With rev-vdW-DF2, we obtain for the reaction Ru(acac)* → Ru* + acac* on Ru(10-11) (acac: acetylacetonate) (remark: the barrier may be too low, as DFT didn't follow the whole path) a TS Ru···O distance (bond cleavage) of 3.27 Å, an imaginary frequency of the transition state (magnitude, rigid slab) of 89 cm-1, a total net Bader charge of the adsorbed species in the TS geometry of -1.10 e and a change in forward activation energy on including zero-point energy of -0.04 eV.